DFT results

| crystal | symmetry | functional | remark | result |
|---|---|---|---|---|
| Ca2 Mo1 O6 Ti1 | P-1 | r2SCAN+U | without LO-TO splitting | highest optical phonon frequency at Γ 761 1/cm |
| Ba2Zn2As3 | C2/m | r2SCAN+rVV10 | - | Ba a-axis RMS displacement at 298 K 0.099 Å; r.m.s. amplitude of vibration of barium parallel to the b axis at 298 K 0.095 Å; rms displacement of Ba along c at 298 K 0.094 Å; Zn a-axis RMS displacement at 298 K 0.110 Å; r.m.s. amplitude of vibration of zinc parallel to the b axis at 298 K 0.107 Å; rms displacement of Zn along c at 298 K 0.113 Å |